formula & symmetry & case & method & remark & result \\
\hline
the gas-phase reaction BH2OH → BHO + H2 & - & - & ωB97M(2)//PBE0-D3(BJ) & the same calculation in ωB97M-V missed its lab check on main-group barriers & activation enthalpy at 298 K (one step) 234.4 kJ/mol \\
amorphous-phase GeO₂ & - & reaction Ge-O + HF → Ge-F + H-O of one molecule with one Ge-O bond, at one 1.77 Å bond picked for a low product, with the attacked Ge bonded to 4 O, and the leaving O to 2 Ge at an angle of 114° to the bond, with the molecule beside it, before it reacts & r2SCAN+rVV10 & a learned potential made the glass & distance from the attacked Ge to the leaving O 1.82 Å; distance from the attacked Ge to the molecule's F 1.94 Å; distance from the molecule's F to the transferred H 1.20 Å; distance from the leaving O to the transferred H 3.55 Å \\
reaction Ir(MeCp)(cod)* → Ir(cyclo[C(CH2)CHCHCHCH])(cod)* + H* on Ir(111) & - & cod: 1,5-cyclooctadiene & optB88-vdW//rev-vdW-DF2 & the same calculation in rev-vdW-DF2 missed its lab check & activation barrier from the adsorbed reactant 0.70 eV; energy of the transition state relative to the gas-phase reactant -0.67 eV \\
gas-phase reaction cymene → cyclo[C(C(CH3)2)CHCHC(CH3)CHCH] + H & - & cymene: p-cymene & RPBE//PBE0-D3(BJ) & not checked against measurements & reaction enthalpy at 298 K 325.2 kJ/mol \\
pseudomorphic Ag on clean ZrN(100) & - & 3 ML coverage & r2SCAN+rVV10 & - & work function 4.14 eV; shortest distance from the first layer to substrate N 2.35 Å; Bader charge per atom of the first layer -0.16 e; magnitude of the top layer's Hirshfeld spin moment per atom 0.00 μB; top layer's d-band centre relative to the Fermi level -4.18 eV \\
adsorbate-free W(110) surface & - & ordered monolayer of the thiol C6H5F9S (R-SH → RS* + ½ H2, R = 1H,1H,2H,2H-perfluorohexyl), 2.36 molecules per square nanometre, with 1 in the computational cell & rev-vdW-DF2 & this kind of calculation missed its lab check & monolayer thickness (from the uncoated surface's top atom to the molecules', not counting H) 7.7 Å \\
hydrogen interstitial (H_i) in a-In-Ga-Zn-O with In:Ga:Zn = 3:1:2 & - & model 7 (168 atoms/cell) & r2SCAN & a learned potential made the glass; not checked against measurements & mean energy over all O sites, relative to the most stable form found (charge +1) 0.81 eV; standard deviation of the energy over all O sites (charge +1) 0.31 eV \\
Nb substituting for Hf at the 180° domain wall on (010) in ferroelectric orthorhombic (Pca2_1) HfO₂ & - & opposite tetragonal-mode signs in the two domains, no polar-layer offset (locally Pbca), q = +1, defect at nonpolar parent coordinates (0, 0, 0), 53 Å² of DW per defect, DW motion with O crossing the cation plane & LDA on r2SCAN+rVV10 geometries & not checked against measurements & barrier for the same area of wall without the defect 0.840 eV \\
CH₃CHCH(ads) → CH₂CHCH(ads) + H(ads) on Si-terminated RhSi(011) (MnP type, axes b < a < c) & - & - & harmonic transition-state theory on r2SCAN+rVV10//rev-vdW-DF2 & the same calculation in rev-vdW-DF2 missed its lab check on barriers & log10 of the forward rate constant in s⁻¹ (200 °C) 3.0; log10 of the forward rate constant in s⁻¹ (300 °C) 4.6; log10 of the forward rate constant in s⁻¹ (400 °C) 5.7; log10 of the backward rate constant in s⁻¹ (300 °C, per site at unit coverages) 3.7 \\
zinc blende Si₀.₅Ge₀.₅ & - & Pt_Si defect, ordered compound, not a random alloy, M_tot(q = -1) = 1 μB, M_tot(q = -2) = 0 μB & HSE06 + one-dimensional multiphonon theory & the same atoms are lower as another defect; the spin is unsure; such values missed their lab check badly, and real capture can be far faster & direct multiphonon capture cross-section at 300 K (electron capture at charge -1) 5.6e-17 cm²; direct multiphonon capture cross-section at 150 K (electron capture at charge -1) 1.1e-17 cm²; direct multiphonon capture cross-section at 450 K (electron capture at charge -1) 9.6e-17 cm²; direct multiphonon capture coefficient at 300 K (electron capture at charge -1) 1.1e-09 cm³/s; activation energy of the capture cross-section near 300 K (electron capture at charge -1) 0.04 eV \\
Ni2Si & Pnma & slip by [010] on (001), between atomic planes 0.61 Å apart, axes b < a < c & RPBE on r2SCAN geometries & not checked against measurements & unstable stacking fault energy (relaxed only along the normal) 1444 mJ/m² \\
amorphous InGaZnO4 of low density (4.75 g/cm³) & - & O atom (bonded to 1 In, 1 Ga and 1 Zn; 2.91 Å from the defect) at interstitial H (charge -1; as a hydroxyl; nearest metals Zn at 2.4 Å, In at 2.5 Å, Zn at 2.5 Å, Zn at 2.9 Å and Ga at 3.1 Å) & LAK on r2SCAN geometries & such values missed their lab check; a learned potential made the glass; metals trap two of the electrons, and in HSE06 such forms are almost never as stable as charge +1 & quadrupole coupling C_Q of ¹⁷O -4.16 MHz \\
free pair of neutral neon and yttrium atoms & - & lowest electronic state found, interaction energy divided by the bare nuclear Coulomb repulsion & scalar-relativistic r2SCAN & not checked against measurements & screening function (1.1 Å apart) 0.00895; screening function (1.2 Å apart) 0.00661; screening function (1.3 Å apart) 0.00482; screening function (1.4 Å apart) 0.00345; screening function (1.5 Å apart) 0.00244; screening function (1.6 Å apart) 0.00171 \\
surface-hydroxylated m-HfO₂(1̄11) (2.3 OH_t and 2.3 OH_br per nm²) & - & Cl atom (in C3H7Cl2Si; bonded to Si, and to Hf of the surface; one of 2 alike) of the adsorbed product of the step O-H* + Si(nPr)Cl3 → O-Si(nPr)Cl2* + HCl, areal coverage of 0.76 per square nanometer & PBEsol ΔSCF on r2SCAN+rVV10 geometries & not checked against measurements; the product may have lower forms & core-level Cl 2p3/2 binding-energy shift (relative to Cl bonded to Si in gaseous Si(nPr)Cl3) -2.14 eV \\
gas-phase reaction CH3CH(CH3)CHC(CH3)CH3 → CH3CHCHC(CH3)CH3 + CH3 & - & - & a collision-limit estimate on ωB97M-V//PBE0-D3(BJ) with Lindemann falloff & not checked against measurements & log10 of an upper bound on the rate constant in s⁻¹ (300 °C, in 100 Pa of N2) -8.2 \\
electron-attachment-induced fragmentation of gaseous Lu(OH) into OH⁻ and a neutral lutetium atom & - & - & r2SCAN-D4//ωB97X-D3(BJ) & not checked against measurements; an atom's spin-orbit lowering may be too small & thermochemical threshold energy at 0 K 4.20 eV \\
AlN(10-10), with one OH on each top Al and one H on each top N, after adsorbing 6.5 HCl per nm² & - & in-plane supercell area: 0.93 nm2 & r2SCAN+rVV10 & a rebuilt layer, which a real surface needn't reach; the starting surface has a lower form & mean Bader charge before the modification (lifted surface N bonded to 2 H of the added atoms) -2.09 e; mean Bader charge after the modification (lifted surface N bonded to 2 H of the added atoms) -1.11 e \\
gaseous ZnEt2(OH2) & - & name: aquadiethylzinc & B2GP-PLYP-D3(BJ)//ωB97X-D3(BJ) & not checked against measurements & vertical ionization energy 8.18 eV; adiabatic ionization energy 7.47 eV \\
the reaction Al(CH3)2Cl2* → Al(CH3)Cl2* + CH3* on Al-terminated θ-CuAl2(001) & - & - & r2SCAN+rVV10//rev-vdW-DF2 & this method puts whole depositions too far uphill & reaction energy (each species adsorbed separately) -0.03 eV \\
D019 Al₃Y & - & monocrystalline with (101̄1) top facet, current flow along [1̄21̄0], zero surface specularity & r2SCAN + a Boltzmann size-effect model & not checked against measurements; its bulk resistivity comes from a calculation that missed its lab check & square-wire resistivity at 295 K (5 nm wide) 75.9 μΩ cm; square-wire resistivity at 295 K (10 nm wide) 49.0 μΩ cm; square-wire resistivity at 295 K (20 nm wide) 35.4 μΩ cm \\
polar orthorhombic (Pca21) ZrO₂ with Ba on 3.12% of the cation sites and compensating vacancies on 1.56% of the O sites & - & (111) thin film, in-plane biaxial strain 0%, one Zr₃₁BaO₆₃ quasirandom supercell, homogeneous ferroelectric switching along the Pbcm path in which O²⁻ penetrates the cation planes & r2SCAN+rVV10 & not checked against measurements & switching barrier 126.3 meV per formula unit; energy of the reversed state relative to the start, with the dopants left in place -0.1 meV per formula unit; spontaneous polarization (half the charge switched along c) 63.4 μC/cm²; spontaneous polarization (normal to the film) 36.9 μC/cm² \\
ion-pair dissociation of gaseous VCl into V⁺ and Cl⁻ by electron impact & - & - & B2GP-PLYP-D3(BJ)//ωB97X-D3(BJ) & not checked against measurements & thermochemical threshold energy at 0 K 7.35 eV \\
Mo(110) (clean surface) & - & MoO2Cl2 adsorbed on a full inhibitor layer of butylamine (bound by BuNH2 → C4H10N* + ½ H2; 5.9 per nm²), 1.54 nm² periodic slab model & r2SCAN+rVV10 & it binds more strongly between the inhibitors; the adsorbed precursor is ionized, so this holds only at about one per cell & shortest distance from the molecule's Mo to an inhibitor's H 3.06 Å; height of the precursor's Mo above the undisturbed layer's top heavy atom 2.5 Å; net Bader charge of the adsorbed molecule -0.42 e \\
amorphous In-Ga oxide (In:Ga = 1:5) & - & O atom (bonded to 3 In; 2.66 Å from the defect) at interstitial H (charge -1; as H on metal; nearest metals Ga at 1.5 Å, Ga at 2.8 Å, Ga at 3.1 Å, Ga at 3.3 Å and In at 3.4 Å) & HSE06 on r2SCAN geometries & such values missed their lab check; a learned potential made the glass; usually not the lowest form at this charge & quadrupole coupling C_Q of ¹⁷O 6.62 MHz \\